Computed values

compound	case	method	remark	result
a-SiO₂ surface, F surface density 4.1 nm⁻²	etch step (*O)2SiF2 + Cl2(g) → (*O)SiClF2 + *OCl (Cl2 breaking the Si-O back bond; once the site has reacted with 1 HF), site with one Si atom initially bonded to two F (1.56, 1.57 Å) and two O (1.60, 1.60 Å), 1.45 nm² surface cell	r2SCAN+rVV10	not checked against measurements; one patch of a glass that a learned potential made; one site of one small amorphous model; the surface is metastable, as it has a lower form	adsorption energy before reaction (negative if bound) -0.32 eV; energy of the product relative to the separated reactants 1.22 eV; ΔE (separated reactants → product, best site) 0.95 eV
Si(100)(2×1)-Cl, one Cl atop each dimer atom	etch step (*Si)2(*SiCl)SiCl + Cl(g) → (*Si)2SiCl2 + *SiCl• (Cl• breaking the Si-Si dimer bond; biaxially strained by -2%), surface unit cell of 1.14 nm²	HSE06-D3(BJ)//r2SCAN+rVV10 with a ωB97M-V cluster correction	not checked against measurements; without the halogen atom's spin-orbit coupling	adsorption energy before reaction (negative if bound) -0.14 eV; energy of the product relative to the separated reactants -1.34 eV
Ge(110), with one H on each top Ge atom	etch step (*Ge)(*GeH)Ge(OH)2 + H2O(g) → (*GeH)Ge(OH)3 + *GeH (H2O breaking the Ge-Ge back bond; once the site has reacted with 1 H2O), 1.36 nm² cell	RPBE//r2SCAN+rVV10	not checked against measurements	reactant adsorption energy (negative if bound) -0.16 eV; energy change on forming the product from the separated reactants -0.41 eV